With DFT (PBEsol), we obtain for tetragonal TaNbPt (P4/nmm) a V/N of 16.8 Å^3/atom.